Crystal, Space group, System, Method, Result
CaIrSn, P4/nmm, "+3% biaxial strain in the (001) plane, other dimensions held", PET-OMat-S (machine-learned potential), E_strained − E_unstrained 21.79 meV/atom; average in-plane stress (tensile positive) 4.463 GPa
Na₂CuRhCl₆, R3, -, r2SCAN+D3(BJ), formation enthalpy -1.3 eV atom⁻¹